DFT results

According to PBE+D3(BJ), an antimony-for-tungsten substitution (Sb_W) in trigonal WVS2Se2 (space group P3m1, trigonal) (1 of 4 replaced) has a length of lattice vector a of 3.301 angstrom, a lattice parameter c of 12.03 angstrom, an avg. dopant–NN distance (6 neighbors) of 2.624 angstrom and a ΔV/V (per-atom volumes) of 4.090 %. At the PBE+D3(BJ) level, an arsenic-for-selenium substitution (As_Se) in trigonal NbWS3Se (space group P3m1, trigonal) (doped with 25% arsenic) shows a length of lattice vector a of 3.263 angstrom, a lattice parameter c of 12.04 angstrom, an avg. dopant–NN distance (3 neighbors) of 2.563 angstrom and a ΔV/V (per-atom volumes) of -0.607 %. At the r2SCAN level, a fluorine-for-oxygen substitution (F_O) (next to 3 Al) in hexagonal In2GaAlO6 (space group P-6m2, hexagonal) (doped with 5.56% fluorine) shows a length of lattice vector a of 3.338 angstrom, a lattice parameter c of 11.92 angstrom, an avg. dopant–NN distance (3 neighbors) of 2.080 angstrom and a ΔV/V (per-atom volumes) of 2.417 %. At the PBE+D3(BJ) level, triclinic Sb4STe5 (space group P1, triclinic) shows a length of lattice vector a of 4.209 angstrom, a unit-cell parameter b of 7.277 angstrom and a lattice parameter c of 10.17 angstrom. According to PBEsol, a gallium-for-silicon substitution (Ga_Si) (site 1 of 2) in orthorhombic GeSi3O8 (space group Immm, orthorhombic) (1 of 9 replaced) has a length of lattice vector a of 5.513 angstrom, a unit-cell parameter b of 6.020 angstrom, a lattice parameter c of 6.099 angstrom, an avg. dopant–NN distance (6 neighbors) of 1.924 angstrom and a ΔV/V (per-atom volumes) of 2.280 %. At the PBEsol level, tetragonal Li4NF (space group I41/a, tetragonal) shows a length of lattice vector a of 4.836 angstrom and a lattice parameter c of 9.840 angstrom. At the rev-vdW-DF2 level, rhombohedral graphite (C) shows a length of lattice vector a of 2.466 angstrom and a lattice parameter c of 9.891 angstrom. Experimentally, it has a = 2.46, c = 10.1 Å (graphite, rhombohedral (β)). At the r2SCAN level, a boron-for-carbon substitution (B_C) in Ti3C2Ge MAX phase (doped with 8.33% boron) shows a length of lattice vector a of 3.103 angstrom, a lattice parameter c of 17.83 angstrom, an avg. dopant–NN distance (6 neighbors) of 2.189 angstrom and a ΔV/V (per-atom volumes) of 0.729 %. At the PBEsol level, a hafnium-for-lanthanum substitution (Hf_La) in rhombohedral LaAlO3 (1 of 8 replaced) shows a length of lattice vector a of 5.334 angstrom, a lattice parameter c of 13.06 angstrom, an avg. dopant–NN distance (12 neighbors) of 2.607 angstrom and a ΔV/V (per-atom volumes) of -0.625 %. According to PBEsol, Pt3PdGe2Si2 (space group Pm) has a length of lattice vector a of 5.703 angstrom, a unit-cell parameter b of 3.598 angstrom and a lattice parameter c of 6.028 angstrom. At the PBE level, monoclinic YScAl4N6 (space group Cm, monoclinic) shows a length of lattice vector a of 5.736 angstrom, a unit-cell parameter b of 10.02 angstrom, a lattice parameter c of 5.096 angstrom and a conventional unit-cell parameter β of 90.09 °. According to PBEsol, orthorhombic PtPdSi2 (space group Pmc21, orthorhombic) has a length of lattice vector a of 3.534 angstrom, a unit-cell parameter b of 6.004 angstrom, a lattice parameter c of 5.547 angstrom, a density of 10.09 g/cm^3, an average nearest-neighbor distance of 2.424 angstrom and a separation of the closest pair of atoms of 2.410 angstrom. According to PBEsol, a silver-for-gold substitution (Ag_Au) in orthorhombic Ti2CoAuGe2 (space group Pmn21, orthorhombic) (1 of 4 replaced) has a length of lattice vector a of 3.785 angstrom, a unit-cell parameter b of 6.301 angstrom, a lattice parameter c of 7.413 angstrom, an avg. dopant–NN distance (12 neighbors) of 2.771 angstrom and a ΔV/V (per-atom volumes) of -0.112 %. According to PBE, a ruthenium-for-iridium substitution (Ru_Ir) in cubic SrIr2 (space group Fd-3m, cubic) (doped with 6.25% ruthenium) has a length of lattice vector a of 7.768 angstrom, an avg. dopant–NN distance (6 neighbors) of 2.732 angstrom and a ΔV/V (per-atom volumes) of 0.635 %. At the PBEsol level, a lithium-for-silver substitution (Li_Ag) in orthorhombic CoAgCu2 (space group Pmm2, orthorhombic) (doped with 12.5% lithium) shows a length of lattice vector a of 2.534 angstrom, a unit-cell parameter b of 4.231 angstrom, a lattice parameter c of 4.632 angstrom, an avg. dopant–NN distance (12 neighbors) of 2.578 angstrom and a ΔV/V (per-atom volumes) of -1.316 %. At the PBE level, an antimony-for-tellurium substitution (Sb_Te) (site 2 of 3) in trigonal Cd4SeTe3 (space group P3m1, trigonal) (doped with 16.7% antimony) shows a length of lattice vector a of 4.570 angstrom, a lattice parameter c of 15.29 angstrom, an avg. dopant–NN distance (4 neighbors) of 2.872 angstrom and a ΔV/V (per-atom volumes) of -0.496 %.